DFT results

DFT-r2SCAN run on VGaO₄ [No. 63], substitutional Ti impurity at the vanadium site (Ti(V)), 1 in 6 finished: cell spin magnetic moment = 1 Bohr magnetons, highest spin magnetic moment among all atomic sites = 0.280 Bohr magnetons
r²SCAN+D3(BJ) run on Cu₂Sr₂SSeF₂ [No. 99], neutral S antisite on the Cu site (S(Cu)), 32-atom cell finished: cell spin magnetic moment = 1 Bohr magnetons, highest spin magnetic moment among all atomic sites = 0.145 Bohr magnetons
DFT-PBEsol run on HgMgS₂ [No. 26], neutral Mg vacancy (V(Mg)), 32-atom cell (remark: doubtful: the moment doesn't fit the electron count, so bands are partly filled on this k-mesh) finished: cell spin magnetic moment = 0.678 Bohr magnetons, highest spin magnetic moment among all atomic sites = 0.070 Bohr magnetons
DFT-HSE06 run on K2NiF4-type TiSr₂O₄, substitutional Lu impurity at the Sr site (Lu(Sr)), 1 in 10 (remark: doubtful) finished: cell spin magnetic moment = 0.500 Bohr magnetons, highest spin magnetic moment among all atomic sites = 0.104 Bohr magnetons